## AlGaIn₂O₆ in #146, +1.5% (112̄0) biaxial strain
DFT (PBEsol) results
theoretical minimum vertical band gap: 2.120 eV

## Ga₅InN₆ in #156
DFT (PBE) results
theoretical minimum vertical band gap: 0.706 eV

## AlAs₄Ga₃ in #8, +4.5% [001] uniaxial strain, lateral dimensions fixed
HSE06@PBE results
theoretical minimum vertical band gap: 0.990 eV
measured: Ga0.75Al0.25As (alloy, F-43m): band gap = 1.81 eV (film, 300 K, direct, reflectivity)

## Bi₂Te₃ in #166, -1% (0001) biaxial strain
HSE03 results
theoretical minimum vertical band gap: 0.510 eV
measured: unstrained Bi2Te3 (R-3m): smallest direct gap = 0.18 eV